With r2SCAN+rVV10, we obtain for the CsIn₃Br₆(010) surface (space group Pnnm, no. 58) a VBM depth below vacuum of 5.86 eV.
With r2SCAN+rVV10, we obtain for Na₂Ba₂O₃ (space group R-3m, no. 166) a rigidity modulus of 37 GPa and a modulus of elasticity of 94 GPa.
With r2SCANh, we obtain for Ca₇Ga₁₆CrSe₁₆S₁₆ (space group P2, no. 3) a ρ of 4.00 g/cm^3 and a decomposition energy ΔE_d (compound minus competing phases) of 42 meV atom⁻¹.
Calculations on PtIn (space group C2/m, no. 12) with DFT-r2SCAN yield a rigidity modulus of 45 GPa and a modulus of elasticity of 123 GPa.
Calculations on BaIr₃O₆ (space group C2/m, no. 12) with DFT-r2SCAN yield a rigidity modulus of 48 GPa and a modulus of elasticity of 126 GPa.
With DFT-r2SCAN, we obtain for the (210) surface of ZrRhAs (space group Pnma) a surface energy γ of 1.44 J m⁻².
With r2SCAN+U, we obtain for NiIn₃V₄O₁₆ (space group P-1, no. 2) a bulk elastic modulus of 87 GPa.
With r2SCAN+rVV10, we obtain for the InTe₃(010) surface (space group Cmcm, no. 63) a workfunction of 4.88 eV.
Calculations on the neutral O vacancy (V(O)) in Be₃Ga₂Hf₃O₁₂ (space group Ia-3d, no. 230) (O-rich growth conditions) with DFT-r2SCAN yield a defect formation energy of 6.07 eV.
Calculations on Zn₈SnS₈Cl₄ (space group P-42m, no. 111) with r2SCAN+rVV10 yield a volume per atom of 21.5 A^3/atom.
Calculations on Mg11Fe4O15 (space group Immm) with DFT-r2SCAN yield a heat of formation of -2.49 eV/atom.
With DFT-HSE06, we obtain for Ca₅Y₂O₇ (space group I4/mmm, no. 139) a volume per atom of 13.7 A^3/atom.